First-principles data

| Compound | System | Theory | Remark | Bader charge of the attacked Zn [e] | Bader charge of the leaving O [e] | Bader charge of the molecule's O [e] | Bader charge of the transferred H [e] |
|---|---|---|---|---|---|---|---|
| a-ZnSnO3 | reaction Zn-O + H2O → Zn-OH + H-O of one molecule with one Zn-O bond, at one 2 Å bond picked for a low transition state, with the attacked Zn bonded to 4 O, and the leaving O to 2 Zn and 1 Sn at angles of 97° and 125° to the bond, at the transition state | r²SCAN+rVV10 | a learned potential made the glass; other bonds change too | 1.33 | -1.31 | -1.33 | 0.64 |